Task: estimate the HSE06 result for HfMo$_5$ [P4/mmm].
Answer: elastic stiffness constant C$_{33}$ 397.2 GPa, elastic stiffness constant C$_{44}$ 99.84 GPa, Poisson's ratio (Voigt–Reuss–Hill average) 0.294, v$_L$ (polycrystal) 5.931 km/s, aggregate shear-wave velocity V$_S$ 3.205 km/s and Debye temperature from elastic constants 420.4 K

Q: What does PBEsol give for Fr$_2$H$_3$Na [I4/mmm]?
A: The elastic stiffness constant C$_{13}$ is 3.73 GPa, the elastic stiffness constant C$_{33}$ is 26.71 GPa, the elastic stiffness constant C$_{44}$ is 8.45 GPa, the Poisson's ratio (Voigt–Reuss–Hill average) is 0.155, the v$_L$ (polycrystal) is 2.104 km/s and the aggregate shear-wave velocity V$_S$ is 1.345 km/s.